Computed values

When Hg₅Pb (space group Pmmn, no. 59) is calculated with PBEsol, the net moment is 0.00 μB/atom. When CuGa₃P₂Se₂ (space group P-4m2, no. 115) is calculated with r2SCAN+rVV10, the net moment is 0.00 μB/atom. When BiNi₂InO₆ (space group R3, no. 146) is calculated with r2SCAN+U, the net moment is 0.00 μB/atom. When Ba₃Sn₂P₄ (space group P2₁/c, no. 14) is calculated with r2SCAN+rVV10, the net moment is 0.00 μB/atom. When CdSn₃Nb₂O₉ (space group Cm, no. 8) is calculated with r²SCAN, the net moment is 0.00 μB/atom. When NaCaSiO₃(OH) (space group P2₁, no. 4) is calculated with r²SCAN, the net moment is 0.00 μB/atom. When Ca2V2O7 (space group P-1) is calculated with r²SCAN, the net moment is 0.00 μB/atom. We ran r²SCAN on Re₂SbO₆ (space group C2/c, no. 15) and found that its net moment is 0.00 μB/atom. When NiRh₂Te₂ (space group Ibam, no. 72) is calculated with r²SCAN, the net moment is 0.00 μB/atom. When TiMoTc2 (space group Fm-3m) is calculated with r²SCAN, the net moment is 0.00 μB/atom. We ran r²SCAN on Ca₂BN (space group Pnma, no. 62) and found that its net moment is 0.00 μB/atom. When Pt₂PdSi (space group C2/m, no. 12) is calculated with r²SCAN, the net moment is 0.00 μB/atom. We ran r²SCAN on Na₂BaSnS₄ (space group I-42m, no. 121) and found that its net moment is 0.00 μB/atom. We ran r²SCAN on InMoO₃ (space group P-1, no. 2) and found that its net moment is 0.00 μB/atom. We ran PBEsol on ZnIn₅S₈ (space group F-43m, no. 216) and found that its net moment is 0.00 μB/atom. We ran HSE06+D3 on Cu₂ZnGeSe₂S₂ (space group C2, no. 5) and found that its net moment is 0.00 μB/atom. We ran PBE0 on CaSc₂O₄ (space group Cmcm, no. 63) and found that its net moment is 0.00 μB/atom. When ordered Mg₀.₅Cd₀.₅Te₀.₂₅S₀.₇₅ (space group C2, no. 5) is calculated with HSEsol, the net moment is 0.00 μB/atom. We ran r2SCAN+D4 on Dy₄Te₃S₄ (space group C2/m, no. 12) (remark: 4f moments left out) and found that its net moment is 0.00 μB/atom. When Y4Ga2O (space group I4/mmm) is calculated with r²SCAN, the net moment is 0.00 μB/atom. When Sb₂Te₂S (space group R-3m, no. 166) is calculated with r2SCAN+D4, the net moment is 0.00 μB/atom. When BaSiO₃ (space group C2/c, no. 15) is calculated with r²SCAN, the net moment is 0.00 μB/atom. We ran r²SCAN on Ru2Sn3 (space group Pbcn) and found that its net moment is 0.00 μB/atom. We ran r2SCANh on MgCdZn2S4 (space group Pc) and found that its net moment is 0.00 μB/atom. We ran r²SCAN on La7Sn3N2 (space group Cmmm) and found that its net moment is 0.00 μB/atom. We ran PBEsol on Zr₂CS MAX phase and found that its net moment is 0.00 μB/atom. We ran r²SCAN on Cs₂RbAu₇ (space group Cmmm, no. 65) and found that its net moment is 0.00 μB/atom. When AgAuZn₂ (space group Fm-3m, no. 225) is calculated with r²SCAN, the net moment is 0.00 μB/atom. We ran r2SCANh on LiNb₂O₅ (space group P2₁/c, no. 14) and found that its net moment is 0.00 μB/atom. We ran r²SCAN on In₂(CN₂)₃ (space group R-3c, no. 167) and found that its net moment is 0.00 μB/atom. We ran r²SCAN on IrCuAl₂ (space group Fm-3m, no. 225) and found that its net moment is 0.00 μB/atom. We ran r2SCAN+D4 on RhSb₂ (space group P-1, no. 2) and found that its net moment is 0.00 μB/atom.